First-principles data

r2SCAN on r2SCAN+rVV10 geometries run on amorphous Al2O3, one N2 molecule, at one cell's bottleneck, in a ring of 5 Al and 5 O atoms, centred 0.79 Å from the nearest atom of the undisturbed glass, closest contact N to Al 2.18 Å (remark: not checked against measurements; a learned potential made the glass; bonds of the glass change; for the intact gas, which may also react with the glass; a lower path may be missing) finished: activation energy of permeability (peak of the lowest-barrier path across the glass, gas-phase reference) = 5.54 eV, activation energy for diffusion, from the most stable site to the top of the easiest path through the glass = 4.29 eV
ωB97X-D3(BJ) run on formation of Rh(SiH3)2Cl(PF3)2 from RhCl(PF3)2 and Si2H6 by gas-phase oxidative addition (remark: the bond is only partly broken in the product) finished: ΔS_rxn at 298 K and 1 bar = -177.1 J/(mol K), zero-point vibrational energy contribution to the heat of reaction = 7.3 kJ/mol
DFT-r2SCAN run on IrAl (Pm-3m, #221), V_Al–N complex, N next to 3 Al and 2 Ir, including the vacancy's formation, N taken from NH3 with release of H2, removed Al referred to the pure element (remark: not checked against measurements; the real crystal is probably full of vacancies, unlike this ideal one) finished: energy of solution ΔE_sol (ZPE not included) = 5.58 eV, ZPE-corrected solution energy = 5.18 eV
DFT-HSE06 run on B-doped wurtzite Al0.67Sc0.33N with B on 16.7% of cation sites, stress-free, one quasi-random Al24Sc16B8N48 cell (remark: this method missed its lab check) finished: calculated band gap (counting any defect levels) = 3.4 eV
B2GP-PLYP-D3(BJ)//ωB97X-D3(BJ) run on electron-induced heterolytic cleavage ZnClBr → ZnBr⁺ + Cl⁻ in the gas phase (remark: not checked against measurements) finished: reaction threshold energy from thermochemistry at 0 K = 9.44 eV
HISS + one-dimensional multiphonon theory with HSE06 coupling run on c-indium(III) oxide, indium-site copper (CuIn), on the In site with 6 O neighbours at a mean 2.18 Å, net spin 2 μB at charge 0 and 1 μB at charge -1, in a metastable form at charge -1 (remark: the host also self-traps holes; other routes probably dominate; such values missed their lab check badly, and real capture can be far faster) finished: hole-capture cross section of the -1 charge state at 300 K, direct multiphonon process = 3.1e-16 cm²
CCSD(T)//PBE0-D3(BJ) run on the gas-phase reaction SbCl3(CO) → SbCl3 + CO (remark: not checked against measurements; a ligand is only loosely held) finished: bond dissociation enthalpy at 298 K = 6.7 kJ/mol
DFT-HSE06 run on ZnInGaO4 (indium gallium zinc oxide) (R3m, #160), indium-site tungsten (WIn), ordered model, charge +3 (remark: its small supercell probably lowers the symmetry) finished: W–O distance (6th nearest O atom) = 2.01 Å, W–O stretching force constant for the 6th nearest O atom = 2.6 eV/Å²
LAK + Boltzmann transport with a constant mean free path run on Pd2Zn (Pnma, #62), r2SCAN structure, axes b < a < c (remark: the same calculation in r2SCAN missed its lab check) finished: Hall carrier density at 295 K from the absolute value of the average Hall coefficient = 2.87 ×10²² cm⁻³, Hall mobility at 295 K normalized to a 1 nm mean free path = 1.26 cm² V⁻¹ s⁻¹
CCSD(T)//ωB97X-D3(BJ) run on O atom elimination from MoO2(OH)2 upon gas-phase electron capture to leave the MoO(OH)2⁻ anion (remark: not checked against measurements; some of this molecule's thresholds have a large triples correction) finished: reaction threshold energy from thermochemistry at 0 K = 5.26 eV
ωB97X-D3(BJ) run on bimolecular gas-phase exchange Si(CH3)4 + SiH2Cl2 → SiCl(CH3)3 + SiH2ClCH3 finished: d(Si-C) for the reacting bond of reactant 1 = 1.88 Å, Si-C Mayer BO (reacting bond, reactant 1) = 1.12, Si Hirshfeld charge (first reactant) = 0.39 e, internuclear distance of the reacting Si–Cl bond in the second reactant = 2.04 Å, MBO of the reacting Si–Cl bond in reactant 2 = 1.18, Si Hirshfeld charge (reactant 2) = 0.35 e
rev-vdW-DF2//r2SCAN+rVV10 run on clean TiN(100), trimethylaluminium adsorbed, 1.16 nm² cell (remark: not checked against measurements) finished: adsorption energy for molecular (undissociated) adsorption, negative if favorable = -1.80 eV
RPBE on r2SCAN geometries run on added Rh atom in a-Cu50Zr50, relaxed from the largest voids, mean over sites (remark: the same calculation in r2SCAN missed its lab check; a learned potential made the glass; other atoms move most in some hops; single hops understate the barrier to diffusion) finished: smallest single-jump activation barrier = 0.71 eV
LAK on r2SCAN geometries run on In-Ga-O in the amorphous phase (In:Ga at. ratio 1:1), O atom (neighbours Ga at 1.91 Å (which has 5 O), In at 2.10 Å (4 O), In at 2.22 Å (6 O), In at 2.31 Å (6 O); 3.32 Å from the defect) at an O vacancy (charge +1; the missing O was bonded to 1 In and 2 Ga; nearest metals Ga at 1.7 Å, In at 1.9 Å, Ga at 2.6 Å, Ga at 3.3 Å and In at 3.4 Å) (remark: not checked against measurements; a learned potential made the glass; this form is never the stable one in HSE06) finished: ¹⁷O a_iso = -25.3 MHz, principal ¹⁷O HFCC (smallest in magnitude) = -15.2 MHz, principal ¹⁷O hyperfine coupling constant of intermediate magnitude = -15.4 MHz, largest-magnitude principal value of the ¹⁷O hyperfine tensor = -45.2 MHz
r2SCAN+rVV10 run on Gd-doped wurtzite Ga0.75Sc0.25N with Gd on 16.7% of cation sites, stress-free, one quasi-random Ga28Sc12Gd8N48 cell (remark: not checked against measurements) finished: static dielectric tensor component ε11 = ε22 at constant strain (3 ∥ c) = 11.68, static dielectric constant parallel to c at constant strain, ε∥^S = 15.42
ωB97M-V/SMD//B3LYP-D4 run on the first transition state in the aqueous cleavage of the Si-Si bond of Si(OH)2F-SiH3 (a cluster model of silicon) by OH⁻, 3 further explicit waters, etchant at 1 mol/L, associative path; at this point: Si-O forms finished: Wiberg bond index of the Si–Si bond to the leaving group = 0.90, IAO atomic charge at the Si centre = 1.57 e, IAO-derived partial atomic charge on the Si being displaced = 0.29 e, Wiberg bond order (WBO) of the forming silicon–oxygen bond = 0.18